Ga4AlAs5 (Imm2) / SevenNet-0 (machine-learned potential) / volume per atom 23.7 Å³ per atom